Computed values

Q: What does PBEsol+DMFT give for cubic MoZn3 (Pm-3m)?
A: The calculated Eg is 0.00 eV.

Q: What does LDA (VWN) give for monoclinic Sc2ZnSnN4 (Pm)?
A: The calculated Eg is 0.83 eV.

Q: What does r2SCAN give for hexagonal MoN (P6_3/mmc) (+0.75% [0001] uniaxial strain)?
A: The calculated Eg is 0.00 eV.
As measured, unstrained MoN (phase not stated) has a band gap of 0 eV (a metal, no gap).

Task: estimate the HSEsol result for orthorhombic K2AuBr2Cl2 (Cmmm) (remark: doubtful: a missing or small moment may come from starting with too little spin, or none).
Answer: calculated Eg 0.00 eV